Calculated properties

* orthorhombic Sn3AlTa2 in Fmm2: DFT-PBEsol (remark: doubtful: the cell and its end members may not have kept one structure) enthalpy of mixing ΔH_mix from the I4/mcm end members TaSn2 and TaAl2 40.72 meV/atom